Simulation summary

intermetallic MgZrCo in Cmcm, at 6 GPa by r2SCAN => distance from Mg to its farthest first-shell neighbor 2.542 Å, volume change -6.658 %